Fe3Si (Fm-3m) / DFT-PBEsol / crystal density: 7.573 g/cc / mean nearest-neighbour (NN) spacing: 2.406 Å / a-axis length: 5.557 Å / mean bond length between the Si site and its 8 nearest neighbours: 2.406 Å [experiment: density 7.191 g/cm³ (single crystal, 293 K), a = 5.651 Å (BiF3 type)]